First-principles data

[r²SCAN] KMnNpO₆ [P312, #149]: cell volume per atom = 15.6 A^3/atom
[r²SCAN] Sc6RhZn2 [Immm]: average Bader charge of Sc = 1.11 e, average Bader charge of Rh = -3.23 e, average Bader charge of Zn = -1.72 e